DFT results

When ordered Hf0.875Zr0.125N (P-6m2) is calculated with MACE-MPA-0 (machine-learned potential), the minimum optical phonon frequency ω_min at the Γ point (imaginary modes negative) is 45.96 1/cm.

When La2RuSbO6 (Fm-3m) is calculated with SevenNet-0 (machine-learned potential), the minimum optical phonon frequency ω_min at the Γ point (imaginary modes negative) is -275.3 1/cm.

When ordered HfGe0.5Si0.5O4 (Pmmm) is calculated with PET-OMAD-S (machine-learned potential), the minimum optical phonon frequency ω_min at the Γ point (imaginary modes negative) is 28.85 1/cm.

When ordered Cd0.5Zn0.5S0.5Se0.5 (P3m1) (+2.4% biaxial strain in the (0001) plane) is calculated with PBE, the minimum optical phonon frequency ω_min at the Γ point (imaginary modes negative) is 48.46 1/cm.

When Ti3HfCN3 (Amm2) is calculated with GFN1-xTB (tight binding), the minimum optical phonon frequency ω_min at the Γ point (imaginary modes negative) is 76.49 1/cm.

We ran PBE+D3(BJ) on B2NP (Cm) and found that its minimum optical phonon frequency ω_min at the Γ point (imaginary modes negative) is 279.5 1/cm.

We ran LDA on hcp Y (P63/mmc) (+0.75% uniaxial strain along [11-20]) and found that its minimum optical phonon frequency ω_min at the Γ point (imaginary modes negative) is 86.74 1/cm.

When ordered InSb0.5P0.5 (P-4m2) is calculated with r2SCAN+D3(BJ)-ATM, the minimum optical phonon frequency ω_min at the Γ point (imaginary modes negative) is 49.30 1/cm.